Simulation summary

compound, symmetry, case, method, remark, γ_surf [J/m^2]
RuCo5Al6, Cmmm, "(010) surface plane, t_film = 18.1 Å", BEEF-vdW, doubtful: it includes the strain energy of another functional's geometry, 2.44